Simulation summary

We ran HSE12s+SOC on the trigonal SrCa$_2$Te$_3$ (11$\bar{2}$0) surface (space group P$\bar{3}$m1) (t$_{film}$ = 13.6 Å) and found that its calculated direct gap E$_g$,dir is 2.212 eV. We ran HSE on a Ga$_\text{Zn}$ center in rhombohedral PdZnF$_6$ (space group R$\bar{3}$) (1/4 substitution) (remark: doubtful: it includes the strain energy of another functional's geometry) and found that its substitution energy E$_{sub}$ is -1.12 eV. When La3Zn2Sn2 (space group Immm) is calculated with optPBE-vdW (remark: doubtful: it includes the strain energy of another functional's geometry), the enthalpy of formation is -0.64 eV atom⁻¹. When a S$_\text{O}$ center in orthorhombic antiperovskite Sr$_3$SiO (1/8 substitution) is calculated with r²SCAN, the lattice constant a is 7.285 angstrom, the b is 10.22 angstrom, the c is 7.182 angstrom, the average distance from the impurity site to the 6 nearest atoms is 2.808 angstrom and the volume change per atom is 4.123 %. When monoclinic TaNb$_2$Mo$_4$W$_4$ (space group C2/m) is calculated with HSE (remark: doubtful: it includes the strain energy of another functional's geometry), the ΔH$_{mix}$ relative to TaNb$_2$W$_8$ (C2/m) and TaNb$_2$Mo$_8$ (C2/m) is -17.27 meV atom⁻¹. We ran r2SCAN+SOC on the cubic Cs$_2$BiF$_6$ (1 1 1) surface (space group Fm$\bar{3}$m) (t$_{film}$ = 21.5 Å) and found that its electron work function is 5.58 eV. When the tetragonal Ag$_4$Al$_5$ (1 0 0) surface (space group I4/mmm) (t$_{film}$ = 17.1 Å) is calculated with HSE (remark: doubtful), the average DOS within approximately ±0.2 eV of the Fermi level is 0.303 states/eV per atom. We ran LDA on the (10-11) surface of Ag2Cu2In (space group R-3m) (10.0 Å film) and found that its calculated energy band gap is 0.00 eV.